## B at the Σ5 (210)[001] symmetric tilt grain boundary in fcc Au, one solute atom per 0.76 nm²
r2SCAN results
remark: this method missed its lab check
minimum segregation energy over all sites, relative to an interstitial site in bulk Au (negative if bound): -0.71 eV

## amorphous Ga-Zn oxide (Ga:Zn = 1:5), Zn atom (bonded to 4 O; 3.23 Å from the defect) at an O vacancy holding one H (charge -1; as H on metal; the missing O was bonded to 1 Ga and 3 Zn; nearest metals Zn at 1.6 Å, Zn at 2.2 Å, Zn at 2.2 Å, Ga at 2.3 Å and Zn at 3.3 Å)
r2SCAN results
remark: such values missed their lab check; a learned potential made the glass; it may ionize in a larger cell; metals trap two of the electrons, and in HSE06 such forms are almost never as stable as charge +1
⁶⁷Zn NMR quadrupolar coupling parameter C_Q: 17.4 MHz
ηQ: 0.49

## Pd_2/ML-MoSe2 (ML = monolayer), lowest form found, unreacted with the surface
HSE06+D3(BJ)//r2SCAN+rVV10 results
remark: the same calculation in r2SCAN+rVV10 missed its lab check
binding energy per atom relative to isolated adatoms (positive = bound): 0.03 eV
E_detach (one atom to an isolated adatom): 0.05 eV
per-atom atomisation energy of the adsorbed cluster into gas-phase atoms, leaving the clean slab: 2.24 eV

## the aqueous cleavage of the Ti-O bond of Ti(OH)3-OTi(OH)3 (a cluster model of TiO2) by H3PO4, 1 further explicit water, etchant at 1 mol/L, a path on which the metal first binds the new group
r2SCAN-D4/SMD//B3LYP-D4 results
remark: this method missed its lab check; the change with temperature is unreliable; rough, as its top isn't a saddle; B3LYP-D4 and ωB97M-V disagree, so the saddle may be misplaced; the metal has fewer neighbors than in many solids, so may react far more easily than its film; the metal may hold too few waters; ωB97M-V's barriers on metals are below measured ones; forms with a further bridge, which can be much lower, were left out
base-10 logarithm of the per-bond Eyring rate in s⁻¹ at 80 °C and an etchant concentration of 1 mol L⁻¹: 5.9
base-10 logarithm of the per-bond Eyring rate in s⁻¹ at 160 °C and an etchant concentration of 1 mol L⁻¹: 7.0

## clean GaN (10-10), reaction Zn(C2H5)2(g) → ZnC2H5* + C2H5* (dissociative adsorption; ZnC2H5 goes to the N atom and C2H5 to the Ga atom) at two top atoms that face each other across a trough (bare Ga and bare N), 1.32 nm² cell
RPBE//r2SCAN+rVV10 results
remark: not checked against measurements
energy of the product relative to the separated reactants: -0.74 eV

## bare (100) face of W, one impact of a neutral 15 eV He atom, incident along the normal, on a line that passes 1.18 Å from W at the top and 1.37 Å from W 1.5 Å below the top, slab at 0 K, depths below the host's highest atom, negative above it
r2SCAN molecular dynamics results
remark: one trajectory, not a mean
projectile KE after 436.4 fs: 0.08 eV

## a-InGaZnO (In:Ga:Zn = 1:3:6), Ga atom (bonded to 4 O; 3.87 Å from the defect) at an O vacancy holding one H (charge -1; as H on metal; the missing O was bonded to 1 Ga and 2 Zn; nearest metals Ga at 1.8 Å, Zn at 1.9 Å, Zn at 2.5 Å, Ga at 2.9 Å and Zn at 3.4 Å)
HSE06 on r2SCAN geometries results
remark: such values missed their lab check; a learned potential made the glass; it may ionize in a larger cell; metals trap two of the electrons, and in HSE06 such forms are almost never as stable as charge +1; the sign means little, as η is near 1
⁷¹Ga C_Q: -15.8 MHz

## reaction MoCp(CO)2(NO)* → Mo(cyclo[CCHCHCHCH])(CO)2(NO)* + H* on Mo(110) precovered with 6.8 O per nm², 1.75 nm² cell
rev-vdW-DF2 results
remark: the barrier may be too high, as the path starts above the reactants' lowest state
carbon-hydrogen distance in the activated complex (bond being broken): 1.50 angstrom
imaginary frequency of the transition state (magnitude, rigid slab): 1033 1/cm
transition-state net Bader charge of the adsorbate: -2.32 e
ΔE_ZPE‡ for the forward reaction: -0.19 eV

## Ni [Fm-3m], in tension along [100], other stresses relaxed
RPBE results
remark: not checked against measurements; in PBEsol an instability sets in before the peak
critical engineering strain εc at peak tensile stress: 35 %

## baddeleyite-type HfO2, Ni_i, net spin 0 μB at charge +2 and 1 μB at charge +1
HISS + one-dimensional multiphonon theory with HSE06 coupling results
remark: a lower electronic state was found; the host also self-traps holes; such values missed their lab check badly, and real capture can be far faster
hole-capture cross section of the +1 charge state at 300 K, direct multiphonon process: 1.5e-23 cm²

## Si(100)-(2×1), with one H on each dimer atom, etch step Br2(g) → Br (on a further Si and a further Si) + Br (on a further Si), with the surface's Si-Si parted (the first reaction of Br2 near the Si-Si back bond of (*Si)2SiBr2; once the site has reacted with 1 HBr), 1.18 nm² cell
transition-state theory on r2SCAN+rVV10 results
remark: this method missed its lab check on barriers; a lower path may exist; another bond may react more easily
log10 of the forward rate per vacant site (s⁻¹) from the gas at a reactant partial pressure of 1 Torr and 25 °C: -0.2
log10 of the forward rate per vacant site (s⁻¹) from the gas at a reactant partial pressure of 1 Torr and 250 °C: 0.6
log10 of the forward rate per vacant site (s⁻¹) from the gas at a reactant partial pressure of 1 Torr and 600 °C: 1.2
log10 of the elementary-step rate constant in s⁻¹ from the adsorbed state at T = 25 °C: 4.2
log10 of the elementary-step rate constant in s⁻¹ from the adsorbed state at T = 250 °C: 7.5
log10 of the elementary-step rate constant in s⁻¹ from the adsorbed state at T = 600 °C: 9.2

## C2H6 on hydroxylated wurtzite ZnO(0001) (5.6 bridging OH/nm²), coverage 0.92 per nm², intact
rev-vdW-DF2//r2SCAN+rVV10 results
remark: not checked against measurements; the slab has an unscreened polarization field
adsorbate binding energy Eb (more negative = stronger binding): -0.24 eV

## splitting of surface-bound SiH3N(CH3)2 into adsorbed SiH2N(CH3)2 and one hydrogen adatom on the silicon-terminated (10-12) face of NbSi2 precovered with 6.5 bromine atoms per square nanometer, 1.53 nm² cell
rev-vdW-DF2 results
remark: this method missed its lab check on clean surfaces' barriers; the surface itself rearranges; the layer rearranges into a higher form than its reference, and a lower one may exist; getting through the layer probably has a higher barrier
forward barrier Ea,fwd, referenced to the adsorbed reactant: 0.44 eV
energy of the activated complex relative to the reactant in the gas phase: 0.03 eV

## amorphous Al2O3 surface at a coverage of 7.2 OH per nm², N atom (bonded to 2 C and Ta; one of 4 alike) of intact adsorbed Ta(NMe2)5, coverage 0.45 per nm²
r2SCAN ΔSCF on r2SCAN+rVV10 geometries results
remark: its lab check passed, but had no case like this; one small patch, and a learned potential made the glass; the surface is metastable, as it has a lower form; partly dissociated, with a bond stretched by over 18%; at best metastable, as a reacted form is lower; a bond of the surface opens
N 1s BE (vs. E_vac of the adsorbate-free surface, one-point calibration to experiment): 402.42 eV

## HfZrO4 [Pc], F on O's site next to Y on Hf's site, polar orthorhombic phase, Hf and Zr in alternate (001) planes, charge +1, spin 1/2, on the O site with 2 Hf and 1 Zr at a mean 2.11 Å, about C1 symmetry, nucleus: Zr with 7 O at 2.05 to 2.24 Å, 2.17 Å from the atom with the most spin
HSE06 results
remark: a lower, rearranged state exists; the isotropic part lacks core polarization
⁹¹Zr anisotropic hyperfine coupling constant b (A∥ = a + 2b): -0.62 MHz

## bilayer of a-ZrO2 on top of a-SiO2, Si atom (bonded to 3 O at 1.63 to 1.68 Å and 1 Si at 2.58 Å; 1.4 Å from the defect's centre; 2.0 Å into the amorphous SiO2 from the interface) at an O vacancy (charge 0; 3.1 Å into the amorphous SiO2 from the interface) in a stack
PBEsol ΔSCF on HSE06 geometries results
remark: atoms' shifts narrowly missed their lab check; one small model of the interface; the frozen core made Si's shifts 12% too large in test molecules
Si 2p binding energy shift relative to the average inside the defect-free amorphous SiO2: -0.43 eV
Si 2p binding energy shift due to initial-state effects, relative to the line averaged over the interior of the amorphous SiO2 before the defect is introduced: 0.36 eV
Si 2p final-state shift, referenced to the mean peak position in the interior of the pristine amorphous SiO2: -0.79 eV

## Zn in place of one Ru atom in the top plane of the Ru(10-11) surface
RPBE on rescaled rev-vdW-DF2 geometries results
remark: the same calculation in rev-vdW-DF2 missed its lab check on pure metals
E_f(Zn_Ru) with respect to solid Zn and Ru: -0.85 eV
segregation energy E_seg with respect to the same type of site at a depth of 4.4 Å (negative if this site is favoured): -1.31 eV

## a-InZnO (In:Zn = 1:3), O atom (bonded to 2 In and 2 Zn; 2.65 Å from the defect) at interstitial H (charge -1; as H on metal; nearest metals Zn at 1.7 Å, Zn at 1.8 Å, Zn at 2.4 Å, Zn at 3.0 Å and Zn at 3.3 Å)
HSE06 on r2SCAN geometries results
remark: such values missed their lab check; a learned potential made the glass; it may ionize in a larger cell; usually not the lowest form at this charge
C_Q(¹⁷O): -2.70 MHz

## formation of 2 O* from surface-bound O2 on the (211) facet of Rh with an adlayer of 1.7 acetylacetonate ligands per nm², 1.78 nm² cell, acac: acetylacetonate
RPBE//rev-vdW-DF2 results
remark: any barrier to entering the layer is left out
energy of the activated complex relative to the reactant in the gas phase: -1.47 eV

## beta-Ga2O3, Zr_Ga–C_O, charge -1, on the Ga site with 6 O at 1.94 to 2.08 Å and the O site with 4 Ga at 1.87 to 2.08 Å
r2SCAN results
Bader charge of one O atom 2.2 Å from the defect center: -1.32 e
Bader charge of one Ga atom 2.3 Å from the defect center: 1.81 e
Bader charge of one O atom 2.3 Å from the defect center: -1.34 e
Bader charge of one Ga atom 2.4 Å from the defect center: 1.77 e
Bader charge of one O atom 2.4 Å from the defect center: -1.32 e
Bader charge of one O atom 2.6 Å from the defect center: -1.33 e

## β-Si3N4(0001) with 6.0 NH2 and 6.0 NH per nm², etch step (*N)2SiF2 + HCl(g) → (*N)SiClF2 + *NH (HCl breaking the Si-N back bond; once the site has reacted with 1 HF; the site also has a dative bond to *NH2), 1.50 nm² cell
rev-vdW-DF2//r2SCAN+rVV10 results
remark: not checked against measurements; other bonds change too
product energy relative to the isolated reactants, at the most favourable site found: -0.96 eV

## RuAl [Pm-3m], C-N interstitial pair, CsCl type structure, 108-site supercell, 3.61 Å apart, sharing 1 host neighbour, C beside 2 Al and 4 Ru, N beside 2 Al and 4 Ru
RPBE on rescaled r2SCAN geometries results
remark: not checked against measurements
binding energy (positive for attraction): -0.053 eV

## Al3Ni [Pnma], V_Ni–C_i
PBEsol results
remark: not checked against measurements; a host atom left its site as it relaxed
E_f − E_f,min for C sites, Al-rich limit bounded by zero native defect formation energy: 0.00 eV
E_f − E_f,min for C sites, Ni-rich limit bounded by zero native defect formation energy: 1.43 eV
ΔEf relative to the most stable C site (midpoint chemical potentials): 0.51 eV

## non-crystalline SiOCN with 11 atom % H (represented by Si40O40N18C10H14), reaction Si-O + HBr → Si-Br + H-O of one molecule with one Si-O bond, at one 1.61 Å bond picked as typical, with the attacked Si bonded to 2 O, 1 N and 1 C, and the leaving O to 2 Si at an angle of 152° to the bond, before the molecule comes
r2SCAN+rVV10 results
remark: the glass is a bond-switching model
attacked-Si Bader charge: 3.11 e
Bader charge on the leaving O atom: -1.64 e